## Ag<sub>2</sub>AuIn (space group P4/mmm)
DFT-LDA results
enthalpy of formation: -0.12 eV atom⁻¹

## Ni<sub>2</sub>AgGa<sub>2</sub> (space group P-3m1)
r2SCAN meta-GGA results
enthalpy of formation: -0.11 eV atom⁻¹

## Cd2AgAu5 (space group I4/mmm)
r2SCAN+rVV10 results
remark: doubtful: it includes the strain energy of another functional's geometry
enthalpy of formation: -0.15 eV atom⁻¹

## TaZr<sub>3</sub>CN<sub>3</sub> (space group P4mm)
PET-OMat-S (machine-learned potential) results
enthalpy of formation: -1.41 eV atom⁻¹